Computed values

formula  space group  system  theory  E − E(Pmm2 order, 60% unlike pairs) [meV atom⁻¹]
Ni2CoFeB4  Pmm2, No. 25  Pmm2 order with 40% unlike pairs  MACE-MPA-0 (machine-learned potential)  -9.554